Calculated properties

Compound; Space group; System; Theory; Result
PtPdTe4; C2/m; -; r2SCAN+D3(BJ); density of states within about 0.4 eV of the Fermi level 0.412 states/eV per atom
PtPd2Ni5Si4; Pm; -; DFT-r2SCAN; density of states within about 0.4 eV of the Fermi level 0.251 states/eV per atom
NbRhCoGa; I-4m2; neutral cobalt-on-niobium antisite, cell size N_atoms = 32; HSE12s; density of states within about 0.4 eV of the Fermi level 0.203 states/eV per atom
V4C2Si; Cmcm; neutral carbon-site vacancy, cell size N_atoms = 42; DFT-r2SCAN; density of states within about 0.4 eV of the Fermi level 0.584 states/eV per atom
Ca2PdNi3As4; P-4m2; substitutional indium on the palladium site, 1 out of 4; DFT (LDA); density of states within about 0.4 eV of the Fermi level 0.471 states/eV per atom
SrAu3Zn2; P6/mmm; substitutional lithium on the zinc site, 16.7% Li-doped; DFT-PBEsol; density of states within about 0.4 eV of the Fermi level 0.409 states/eV per atom
ordered ZrMoSi0.75Ge0.25; Pm; -; r2SCAN+SOC; density of states within about 0.4 eV of the Fermi level 0.434 states/eV per atom
TiNi4Cu; F-43m; -; HISS; density of states within about 0.4 eV of the Fermi level 0.394 states/eV per atom
MgV4GaC2; P-6m2; neutral carbon-site vacancy, cell size N_atoms = 32; DFT-PBEsol; density of states within about 0.4 eV of the Fermi level 0.762 states/eV per atom
AsSb5; Cm; -; r2SCAN+D3(BJ); density of states within about 0.4 eV of the Fermi level 0.127 states/eV per atom
1T-PdS2; P-3m1; -; rev-vdW-DF2; density of states within about 0.4 eV of the Fermi level 0.325 states/eV per atom
Co8Ni; I4/mmm; neutral hydrogen interstitial, cell size N_atoms = 27; DFT-HSE06; "density of states within about 0.4 eV of the Fermi level 0.380 states/eV per atom; spin polarisation near the Fermi level -59.42 %; net spin moment of the cell 47.58 μB; largest spin moment on one atom 2.014 μB"